First-principles data

With r²SCAN+rVV10, we obtain for the Al-terminated Ti2AlC(0001)/V(110) interface an ideal work of separation of 3.90 J m-2, a work of adhesion (limited to the metal's work of cohesion) of 3.90 J m-2, a θc of 70.4 degrees and an equilibrium interfacial distance d0 of 2.11 angstrom.
With r²SCAN+rVV10, we obtain for the TiN(100)/CaCl2(100) interface (remark: this method failed a lab check: work of separation) an ideal work of separation of 0.256 J m-2.
Calculations on an In0.875Al0.0625Ga0.0625As/Al0.875In0.125Sb heterostructure, (110) orientation, at the in-plane lattice constant of Al0.875In0.125Sb with HSE06+SOC (remark: a layer has next to no gap) yield a conduction band offset (Al0.875In0.125Sb relative to In0.875Al0.0625Ga0.0625As) of 1.61 eV, a valence band offset (In0.875Al0.0625Ga0.0625As relative to Al0.875In0.125Sb) of -0.160 eV, a calculated band gap Eg of In0.875Al0.0625Ga0.0625As of 0.0407 eV and a calculated band gap Eg of Al0.875In0.125Sb of 1.49 eV.
Calculations on the ZnO(11−20)/Sn(100) interface with r²SCAN+rVV10 with HSE06 band edges yield an n-type Schottky barrier height of -0.0530 eV.